Calculations on Mn₃Pt₂ (space group P4/mmm, tetragonal) with PET-OMat-S (machine-learned potential) (remark: not the ground state) yield a bulk modulus B of 152 GPa. With DFT (LDA), we obtain for Sr3Se2Te (space group P-3m1) a bulk modulus B of 46 GPa. Calculations on YTiC (space group P4/nmm) with DFT-HSE06 yield a bulk modulus B of 115 GPa. With HSE12s, we obtain for ordered Cs₀.₂Rb₀.₈I (space group Immm, orthorhombic) a bulk modulus B of 10 GPa. Calculations on NaAg₃TiSe₄ (space group P4̄3m, cubic) with DFT-PBEsol yield a bulk modulus B of 36 GPa. With DFT-PBEsol, we obtain for Ca₂MgNBi (space group P4/mmm, tetragonal) a bulk modulus B of 64 GPa. Calculations on ordered Al₀.₅Ga₀.₅Te (space group Cm, monoclinic) with PET-MAD-S 1.6+D3(BJ) (machine-learned potential) yield a bulk modulus B of 20 GPa. Calculations on TiMo₃Ru₄ (space group P6̄m2, hexagonal) with MACE-MPA-0 (machine-learned potential) yield a bulk modulus B of 228 GPa.